orthorhombic titanium aluminide (TiAl) [Pmma] by DFT-r2SCAN -> max. atomic moment 0.52 μB, modulus of the electron spin polarization P(E_F) 0.0 %